We ran HSE06 on Mg4Ag3PtSb4 [P-43m] (remark: doubtful: it includes the strain energy of another functional's geometry) and found that its formation energy from the elements is -0.43 eV atom⁻¹.

When TaNb₃C₂P₂ [P3m1] is calculated with PBEsol, the formation energy from the elements is -0.89 eV atom⁻¹.

We ran HSE06 on Mg₂Lu₂Zr [I4/mmm] and found that its formation energy from the elements is -0.04 eV atom⁻¹.

We ran SevenNet-l3i5+D3(BJ) (machine-learned potential) on CsRb₃AuI₂Cl [Pm] and found that its formation energy from the elements is -1.44 eV atom⁻¹.

We ran PET-OMat-S (machine-learned potential) on MgPt₂In [Pmm2] and found that its formation energy from the elements is -0.64 eV atom⁻¹.

We ran BEEF-vdW on RhCu₈ [I4/mmm] and found that its formation energy from the elements is 0.00 eV atom⁻¹.

We ran r2SCAN+rVV10 on Ti₄W [I4/m] and found that its formation energy from the elements is 0.04 eV atom⁻¹.

We ran rev-vdW-DF2 on MgPb₃SnSe₅ [R3m] (remark: doubtful: it includes the strain energy of another functional's geometry) and found that its formation energy from the elements is -0.68 eV atom⁻¹.

We ran HSE06 on TaVSn2 [I4mm] and found that its formation energy from the elements is 0.00 eV atom⁻¹.

We ran PBEsol on Ba₂ZrSnO₆ [I4/m] and found that its formation energy from the elements is -2.87 eV atom⁻¹.

We ran r2SCAN+SOC on La₂AgSn₃ [Cm] and found that its formation energy from the elements is -0.67 eV atom⁻¹.

We ran r²SCAN on stannite Cu₂ZnGeSe₄ [I4̄2m] and found that its formation energy from the elements is -0.43 eV atom⁻¹.

We ran HSE06 on InAl₃N₃As [P3m1] and found that its formation energy from the elements is -0.57 eV atom⁻¹.

When BaZnSi [P6̄m2] is calculated with SG4, the formation energy from the elements is -0.39 eV atom⁻¹.

When Rh₃Pt [Cmmm] is calculated with rev-vdW-DF2, the formation energy from the elements is -0.01 eV atom⁻¹.

We ran SevenNet-l3i5 (machine-learned potential) on In₂GaAlSb₃P [Cm] and found that its formation energy from the elements is -0.17 eV atom⁻¹.

We ran SevenNet-l3i5 (machine-learned potential) on ScTaO₄ [I4̄m2] and found that its formation energy from the elements is -3.18 eV atom⁻¹.

When Al3BP3As [Pmm2] is calculated with r²SCAN, the formation energy from the elements is -0.45 eV atom⁻¹.

When LaScNi2Sn2 [P-3m1] is calculated with PBEsol, the formation energy from the elements is -0.70 eV atom⁻¹.

When BaTiP2O8 [P-3m1] is calculated with r²SCAN, the formation energy from the elements is -2.95 eV atom⁻¹.

When TaMoCSe₂ [P3m1] is calculated with rVV10, the formation energy from the elements is -0.49 eV atom⁻¹.

We ran MS0 on Al₃BP₄ [P4̄m2] and found that its formation energy from the elements is -0.55 eV atom⁻¹.

When AuLiCu₂ [P4/mmm] is calculated with LAK, the formation energy from the elements is -0.17 eV atom⁻¹.

When AgIrS₂ [P3̄m1] is calculated with LDA (remark: doubtful: it includes the strain energy of another functional's geometry), the formation energy from the elements is -0.25 eV atom⁻¹.

When BaAg₂Sb₄ [Fddd] is calculated with HSE06 (remark: doubtful: it relaxed to a cell whose proportions differ from the given one's by over 8%), the formation energy from the elements is -0.26 eV atom⁻¹.

When Ta4GaSi [I422] is calculated with MACE-MPA-0 (machine-learned potential), the formation energy from the elements is -0.39 eV atom⁻¹.

When YAgS₂ [P4̄2₁m] is calculated with LDA, the formation energy from the elements is -1.47 eV atom⁻¹.

We ran SevenNet-l3i5 (machine-learned potential) on RuTaO4 [I41md] and found that its formation energy from the elements is -1.95 eV atom⁻¹.

When BaMgAl₃ [I4̄m2] is calculated with AM05, the formation energy from the elements is -0.15 eV atom⁻¹.

When BeCu₂SnTe₄ [I4̄] is calculated with PET-OMat-S (machine-learned potential), the formation energy from the elements is -0.20 eV atom⁻¹.

When VPt₂S₆ [C2/m] is calculated with HSE06+D3(BJ), the formation energy from the elements is -0.66 eV atom⁻¹.

We ran optB88-vdW on BiZnAsO [R3̄m] (remark: doubtful: it includes the strain energy of another functional's geometry) and found that its formation energy from the elements is -0.62 eV atom⁻¹.